Calculated properties

## tetragonal CaMg$_2$Hg$_2$ in No. 139, at the lattice parameters of CaMg$_2$Au$_2$
AM05 results
density of states within about 0.2 eV of the Fermi level: 0.484 states/eV per atom